First-principles data

Calculations on tetragonal Sb1 Sr1 Y1 in I4/mmm with HSEsol yield a N(E) within ~0.4 eV of E_F of 0.763 states/eV per atom. With r²SCAN+rVV10, we obtain for CrIr in P-6m2 a N(E) within ~0.4 eV of E_F of 0.881 states/eV per atom. With HSE06, we obtain for Fe6PtPdNi2 in P4mm a N(E) within ~0.4 eV of E_F of 0.342 states/eV per atom, a spin polarisation near the Fermi level of -38.78 % and a highest spin moment of any atom of 3.514 μ_B. With vdW-DF2, we obtain for substitutional Ga on the Ge site in trigonal Al4 Ge2 Y3 in P31m (1 in 6) a N(E) within ~0.4 eV of E_F of 0.445 states/eV per atom. With HSE06, we obtain for SrRh2As2 in P21/c a N(E) within ~0.4 eV of E_F of 0.275 states/eV per atom. Calculations on a neutral Hf vacancy in HfNbCSn in P-3m1 (32-atom cell) with HISS yield a N(E) within ~0.4 eV of E_F of 0.296 states/eV per atom. With HSE03, we obtain for monoclinic Al1 As4 Ga5 N2 in Cm a N(E) within ~0.4 eV of E_F of 0.019 states/eV per atom. With r2SCAN, we obtain for a neutral Al vacancy (next to 4 Al, 2 Ir and 6 Pt) in IrPt2Al3 in I4/mmm (24-atom cell) a N(E) within ~0.4 eV of E_F of 0.209 states/eV per atom. With PBEsol, we obtain for tetragonal Pd1 Pt14 W1 in P4/mmm a N(E) within ~0.4 eV of E_F of 1.198 states/eV per atom. With r2SCAN, we obtain for V substituting for Mn in MnAl12 in Im-3 (1 in 4) a N(E) within ~0.4 eV of E_F of 0.320 states/eV per atom. With PBEsol, we obtain for a neutral Hf-on-Co antisite (site 4 of 4) in Mg3HfCo8 in P3m1 (36-atom cell) a N(E) within ~0.4 eV of E_F of 1.138 states/eV per atom, a spin polarisation near the Fermi level of -33.69 %, a total spin moment m_s of the cell of 20.5 μ_B and a highest spin moment of any atom of 1.272 μ_B. With HSE06, we obtain for substitutional Nb on the Zr site in cubic Al1 Au2 Zr1 in Fm3̄m (1 in 8) a N(E) within ~0.4 eV of E_F of 0.310 states/eV per atom. With HISS, we obtain for Hf7TiMo6 in Pm a N(E) within ~0.4 eV of E_F of 0.744 states/eV per atom. With r2SCAN, we obtain for cubic Al1 Cu4 Ta1 in F4̄3m a N(E) within ~0.4 eV of E_F of 0.684 states/eV per atom. Calculations on tetragonal Ni4 Sb4 Sr3 in I4̄2m with PBEsol yield a N(E) within ~0.4 eV of E_F of 0.659 states/eV per atom. With PBEsol, we obtain for triclinic Ge1 Si3 Sn4 in P1 a N(E) within ~0.4 eV of E_F of 0.106 states/eV per atom. Calculations on substitutional Sn on the Bi site in rhombohedral Au1 Bi2 Pd3 Sb6 in R3̄ (1 in 8) with mBEEF yield a N(E) within ~0.4 eV of E_F of 0.395 states/eV per atom. Calculations on cubic Hf1 Ni4 Ti1 in F4̄3m with optB88-vdW yield a N(E) within ~0.4 eV of E_F of 1.170 states/eV per atom. Calculations on a neutral As interstitial in tetragonal As2 Cu4 Sr1 in P4₂/mnm (28-atom cell) with HSE12s yield a N(E) within ~0.4 eV of E_F of 0.187 states/eV per atom. With HSE03, we obtain for orthorhombic Ba2 Pd3 Sb4 Y1 in C222 a N(E) within ~0.4 eV of E_F of 0.329 states/eV per atom. With HSE06, we obtain for a neutral Nb-on-W antisite (site 3 of 3) in NbW3S3Se5 in P3m1 (36-atom cell) a N(E) within ~0.4 eV of E_F of 0.283 states/eV per atom. Calculations on substitutional Y on the Sr site in tetragonal Ga1 Si1 Sr1 in I4₁md (1 in 10) with r2SCAN yield a N(E) within ~0.4 eV of E_F of 0.350 states/eV per atom. Calculations on Ag substituting for Au (next to 6 Al) in Sr2Au5Al5 in Pmmm (1 in 10) with r²SCAN+SOC yield a N(E) within ~0.4 eV of E_F of 0.354 states/eV per atom. With vdW-DF-cx, we obtain for cubic Ir4 Mg3 Zr1 in Im3̄m a N(E) within ~0.4 eV of E_F of 0.357 states/eV per atom.